DFT results

According to hybrid DFT (HSE06), SrMgHfZrSb4 (P-1) (remark: doubtful: it includes the strain energy of another functional's geometry) has an energy of formation of -0.67 eV/atom.

At the N12 level, AgAu5Zn4 (P4/mmm, #123) (remark: doubtful: it includes the strain energy of another functional's geometry) shows an energy of formation of -0.19 eV/atom.

At the DFT (r2SCAN) level, tricobalt tetraselenide (C2/m, #12) shows an energy of formation of -0.31 eV/atom. As measured, Co0.75Se (alloy, γ) has a formation enthalpy of -71.4 kJ/mol (873 K result recalculated to 298 K with estimated heat capacity, isopiestic vapour pressure).

At the BLYP level, Hg3SSe2 (Cc) (remark: doubtful: it includes the strain energy of another functional's geometry) shows an energy of formation of -0.24 eV/atom.

According to r²SCAN+SOC, Zr5Ti4Ir4 (I4/m) (remark: doubtful: it includes the strain energy of another functional's geometry) has an energy of formation of -0.72 eV/atom.

At the DFT-PBEsol level, Si2Ta2V (P4/mbm, #127) shows an energy of formation of -0.59 eV/atom.

According to optB88-vdW, Ni4PdPt3 (P4mm, #99) (remark: doubtful: it includes the strain energy of another functional's geometry) has an energy of formation of -0.03 eV/atom.

According to DFT (LDA), Bi2Ge2S2Te3 (R3m, #160) (remark: doubtful: it includes the strain energy of another functional's geometry) has an energy of formation of -0.16 eV/atom.

At the DFT-PBEsol level, F5GaPb (C2/c, #15) shows an energy of formation of -2.49 eV/atom.

According to WC, CaZnSiGeN4 (I-4) has an energy of formation of -0.71 eV/atom.

At the DFT-PBEsol level, CuMnZn3Zr (R3m, #160) shows an energy of formation of -0.14 eV/atom.

At the hybrid DFT (HSE06) level, AsGa2In2N3 (Cm, #8) (remark: doubtful: it includes the strain energy of another functional's geometry) shows an energy of formation of 0.00 eV/atom.

At the DFT-PBEsol level, Ru5Ni2Al7 (P4/mmm) shows an energy of formation of -0.66 eV/atom.

According to PET-OMat-S (machine-learned potential), Au4Cu2Sr3 (C2/m, #12) has an energy of formation of -0.58 eV/atom.

At the r²SCAN+D4 level, KLiO (Cmce, #64) shows an energy of formation of -1.59 eV/atom.

At the DFT (r2SCAN) level, In8SeS3 (Cm) shows an energy of formation of -0.42 eV/atom.